## OsAl (space group Pm-3m), dissolved Ta, rich limits set by the pure elements or spontaneous vacancies, ignoring other compounds
PBEsol on r2SCAN geometries results
remark: the same calculation in r2SCAN missed its lab check
equilibrium activation energy of diffusion by Al vacancies, from its most stable site (Os-rich): 7.26 eV
equilibrium activation energy of diffusion by Al vacancies, from its most stable site (Al-rich): 7.96 eV

## RhAl (space group Pm-3m), dissolved Bi, rich limits set by the pure elements or spontaneous vacancies, ignoring other compounds
PBEsol on r2SCAN geometries results
remark: the same calculation in r2SCAN missed its lab check; this route is in doubt
equilibrium activation energy of diffusion by Al vacancies, from its most stable site (Rh-rich): 1.46 eV
equilibrium activation energy of diffusion by Al vacancies, from its most stable site (Al-rich): 3.63 eV

## CuAl2 (space group I4/mcm), Sb impurity, Δμ_i ≤ 0 and vacancy E_f ≥ 0 as the only bounds on the rich limits, no limits from other compounds
PBEsol on r2SCAN geometries results
remark: the same calculation in r2SCAN missed its lab check; this route is in doubt
equilibrium activation energy of diffusion by Al vacancies, from its most stable site (Cu-rich): 1.71 eV
equilibrium activation energy of diffusion by Al vacancies, from its most stable site (Al-rich): 1.98 eV

## AuAl2 (space group Fm-3m), Ge impurity, Δμ_i ≤ 0 and vacancy E_f ≥ 0 as the only bounds on the rich limits, no limits from other compounds
RPBE on r2SCAN geometries results
remark: the same calculation in r2SCAN missed its lab check
equilibrium activation energy of diffusion by Al vacancies, from its most stable site (Au-rich): 1.47 eV
equilibrium activation energy of diffusion by Al vacancies, from its most stable site (Al-rich): 2.76 eV